Task: estimate the PBEsol, harmonic result for NaPt3Ga2 (P6/mmm) (element: Na).
Answer: DFT-PBEsol per-axis ⟨u²⟩^(1/2) of Na at T = 298 K 0.192 angstrom